We ran r²SCAN+D4 on LiNa$_{3}$Cs$_{2}$F$_{6}$ [C2] and found that its ε$_{∞}$ (isotropic average) is 2.113 and its directionally averaged long-wavelength refractive index is 1.454.

When Ba4SnGe3O12 [P1] is calculated with GGA-PBEsol, the ε$_{∞}$ (isotropic average) is 3.472 and the directionally averaged long-wavelength refractive index is 1.863.